At the r2SCAN+rVV10 level, Mn1 Se4 V1 [C2/m] shows an electrons per atom (filled shells, Mn 3d) of 5.4, a band centre from the Fermi level (filled shells, Mn 3d) of -3.43 eV, an electrons per atom (filled shells, V 3d) of 3.7, a band centre from the Fermi level (filled shells, V 3d) of -2.11 eV, an electrons per atom (filled shells, Se 4p) of 4.5 and a band centre from the Fermi level (filled shells, Se 4p) of -3.04 eV.
At the r²SCAN level, WTeO6 [P21/c] shows an electrons per atom (filled shells, O 2p) of 4.9 and a band centre from the valence band top (filled shells, O 2p) of -2.47 eV.
According to r2SCAN+rVV10, Ge5Te6 [C2/m] has an electrons per atom (filled shells, Ge 4s) of 1.8, a band centre from the Fermi level (filled shells, Ge 4s) of -7.61 eV, an electrons per atom (filled shells, Ge 4p) of 2.3, an electrons per atom (filled shells, Te 5s) of 1.8, a band centre from the Fermi level (filled shells, Te 5s) of -11.17 eV and an electrons per atom (filled shells, Te 5p) of 4.1.
At the r²SCAN level, Eu2 O10 P3 [Cm] shows an electrons per atom (filled shells, O 2p) of 4.8 and a band centre from the Fermi level (filled shells, O 2p) of -5.03 eV.
According to r²SCAN, Pd5 Sc4 Zn1 [P4/mmm] has an electrons per atom (filled shells, Sc 3d) of 1.7, a band centre from the Fermi level (filled shells, Sc 3d) of -2.47 eV, an electrons per atom (filled shells, Pd 4d) of 9.3, a band centre from the Fermi level (filled shells, Pd 4d) of -3.61 eV, an electrons per atom (filled shells, Zn 3d) of 10 and a band centre from the Fermi level (filled shells, Zn 3d) of -7.56 eV.
According to r²SCAN, Er1 Ge1 Ni1 [Pnma] has an electrons per atom (filled shells, Er 5d) of 2.2, a band centre from the Fermi level (filled shells, Er 5d) of -2.76 eV, an electrons per atom (filled shells, Ni 3d) of 8.8, a band centre from the Fermi level (filled shells, Ni 3d) of -1.89 eV, an electrons per atom (filled shells, Ge 4s) of 1.3 and a band centre from the Fermi level (filled shells, Ge 4s) of -9.03 eV.
At the r²SCAN level, In3 La2 Rh2 [C2/m] shows an electrons per atom (filled shells, La 5d) of 2.1, a band centre from the Fermi level (filled shells, La 5d) of -2.35 eV, an electrons per atom (filled shells, La 4f) of 0.2, a band centre from the Fermi level (filled shells, La 4f) of -1.66 eV, an electrons per atom (filled shells, Rh 4d) of 8.4 and a band centre from the Fermi level (filled shells, Rh 4d) of -2.30 eV.
According to r²SCAN, Fe1 P1 S1 [Pmn21] has an electrons per atom (filled shells, Fe 3d) of 6.9, a band centre from the Fermi level (filled shells, Fe 3d) of -2.26 eV, an electrons per atom (filled shells, P 3p) of 3.4, a band centre from the Fermi level (filled shells, P 3p) of -4.29 eV, an electrons per atom (filled shells, S 3p) of 4.4 and a band centre from the Fermi level (filled shells, S 3p) of -5.01 eV.
According to r²SCAN, Ba1 Ge1 Ir1 Mg2 [P4/mmm] has an electrons per atom (filled shells, Ge 4p) of 3.5 and a band centre from the Fermi level (filled shells, Ge 4p) of -3.20 eV.
At the r²SCAN level, Al2 O9 Sb1 Sr3 [P-3m1] shows an electrons per atom (filled shells, O 2p) of 5.2 and a band centre from the Fermi level (filled shells, O 2p) of -2.29 eV.
At the r2SCAN+U level, Co1 F6 Mg1 Ni1 [P-31c] shows an electrons per atom (filled shells, Ni 3d) of 8.1, a band centre from the valence band top (filled shells, Ni 3d) of -2.49 eV, an electrons per atom (filled shells, Co 3d) of 7.1, a band centre from the valence band top (filled shells, Co 3d) of -2.06 eV, an electrons per atom (filled shells, F 2p) of 5.8 and a band centre from the valence band top (filled shells, F 2p) of -3.89 eV.
At the r²SCAN level, Na3 Sc2 Se6 U1 [C2/m] shows an electrons per atom (filled shells, Sc 3d) of 1.6, an electrons per atom (filled shells, U 6d) of 2.1, an electrons per atom (filled shells, U 5f) of 3.2, a band centre from the valence band top (filled shells, U 5f) of -0.29 eV, an electrons per atom (filled shells, Se 4p) of 4.9 and a band centre from the valence band top (filled shells, Se 4p) of -3.55 eV.